| Crystal | Symmetry | Case | Method | Defect's acceptor level, above the valence-band top [eV] | Defect's deepest level, from the nearer band edge [eV] |
|---|---|---|---|---|---|
| InSi8P | No. 160 | B dopant on a Si site (BSi) | r2SCAN, against HSE06's band edges | 0.05 | 0.05 |